DFT results

The (010) surface of Ti2HfCN2 in Imm2 (8.7 Å film) was studied in DFT (PBEsol), where its surface energy σ equals 1.61 J/m^2.
Within DFT (PBEsol), the (0 0 1) facet of orthorhombic AuCu2Sn in Cmcm, No. 63 (t_film = 8.8 Å) is found to have an average distance from each atom to its closest neighbor of 2.675 Å, a film thickness t from the outermost nuclear positions of 6.934 Å and a shortest nearest-neighbor distance of 2.633 Å.
A neutral Ti interstitial (Ti_i) in trigonal TiNbAlC in P-3m1, No. 164 (periodic cell with 32 atoms) was studied in DFT (PBEsol), where its density of states within about 0.4 eV of the Fermi energy equals 0.451 states/eV per atom.
Within DFT-LDA, the (11-20) facet of trigonal GaAlN2 in P3m1, No. 156 (t_film = 9.4 Å) is found to have a surface energy σ of 2.34 J/m^2.
cubic Li4Br3Cl in Pm-3m, No. 221 was studied in DFT (PBE), where its electron band mass equals 0.38 m_e.
Within DFT (PBEsol), monoclinic In2GaAsSb2 in Cm, No. 8 is found to have an a-axis length of 7.633 Å, a b of 13.27 Å, a c-axis length of 4.393 Å, a crystal density of 5.636 g/cm³, an average distance from each atom to its closest neighbor of 2.611 Å and an average distance from Ga to its 4 nearest neighbors of 2.597 Å.
Mg substituting for Li in Li2CdMn3O8 in R-3m (1 in 4) was studied in DFT (PBE), where its calculated largest spacing between adjacent energy levels near the Fermi level equals 0.841 eV and its calculated gap between the highest occupied and lowest unoccupied levels equals 0.000 eV.
A neutral Si vacancy defect (v_Si) (5-fold site) in monoclinic ZnSiO3 (zinc metasilicate) in Cm, No. 8 (30-atom supercell, elemental reference states) was studied in r2SCAN meta-GGA (remark: doubtful: it includes the strain energy of another functional's geometry), where its formation energy equals 10.77 eV.
The (11-20) facet of trigonal WMoN2 in P3m1, No. 156 (t_film = 8.8 Å) was studied in DFT (PBE), where its density of states within about 0.2 eV of the Fermi energy equals 0.576 states/eV per atom.
The (0 0 1) facet of orthorhombic sodium tantalate in Pnma, No. 62 (t_film = 5.5 Å) was studied in DFT (PBEsol), where its surface energy σ equals 1.02 J/m^2.
A neutral Se antisite on the Te site (Se_Te) in a sheet of Al2TeSe (periodic cell with 36 atoms) was studied in DFT-LDA (remark: doubtful), where its VBM depth below vacuum equals 5.67 eV.
Within PW91, the (11-20) facet of rhombohedral Pb5SSe2Te2 in R3m, No. 160 (t_film = 8.8 Å) is found to have a VBM depth below vacuum of 4.67 eV.
A Ge substitutional on Ga (Ge_Ga) in rhombohedral In3GaP4 in R3m, No. 160 (1 out of 4) was studied in PBEsol+D3 (remark: doubtful: it includes the strain energy of another functional's geometry), where its substitution energy equals 1.14 eV.
The (0 1 0) facet of monoclinic Al2B2As3Sb in Cm, No. 8 (t_film = 7.4 Å) was studied in DFT (PBEsol), where its EA equals 4.49 eV.
When undoped GaInO3 (β-Ga2O3 type, C2/m) is measured, the band gap is 3.3 eV (approximate). Within r2SCAN meta-GGA, a Zn substitutional on In (Zn_In) in rhombohedral GaInO3 in R32, No. 155 (1 out of 8) is found to have a calculated largest spacing between adjacent energy levels near the Fermi level of 2.258 eV and a calculated gap between the highest occupied and lowest unoccupied levels of 0.000 eV.
The (0001) facet of rhombohedral Fe3Ni2 in R-3m, No. 166 (t_film = 4.0 Å) was studied in DFT (PBEsol), where its surface energy σ equals 2.56 J/m^2.
Within DFT-LDA, a sheet of monoclinic As2Te3 (arsenic tritelluride) in C2/m, No. 12 (number of layers: 2) is found to have a VBM depth below vacuum of 4.93 eV.
P substituting for C (site 3 of 6) in HfSiC2 in P3m1 (16.7% P) was studied in DFT (PBE) (remark: doubtful), where its calculated largest spacing between adjacent energy levels near the Fermi level equals 0.417 eV.
Within PBE+U, a neutral Ti antisite on the Ba site (Ti_Ba) in cubic Ba2SnTiO6 in Fm-3m, No. 225 (periodic cell with 30 atoms) is found to have a net spin magnetic moment per cell of 2 μ_B and a maximum local spin moment of 1.070 μ_B.
The (11-20) facet of trigonal InGa2Sb2As in P3m1, No. 156 (t_film = 8.6 Å) was studied in DFT (PBE) (remark: doubtful: it includes the strain energy of another functional's geometry), where its surface energy σ equals 0.35 J/m^2.
The (001) surface of MoFe2B4 in Immm (6.3 Å film) was studied in DFT (PBEsol), where its average distance from each atom to its closest neighbor equals 1.942 Å, its film thickness t from the outermost nuclear positions equals 4.561 Å and its shortest nearest-neighbor distance equals 1.796 Å.
Within r2SCAN meta-GGA, rhombohedral GeSi7 in R3, No. 146 is found to have an a-axis length of 9.448 Å and a c-axis length of 5.778 Å.
Within r2SCAN+rVV10, Nb substituting for Ta in TaMoS4 in P-6m2 (1 in 4) (remark: doubtful) is found to have a density of states within about 0.4 eV of the Fermi energy of 0.324 states/eV per atom.
Within optB88-vdW, Hf3Zr3C2N4 in Pm (remark: doubtful: it includes the strain energy of another functional's geometry) is found to have a heat of formation of -1.75 eV atom⁻¹.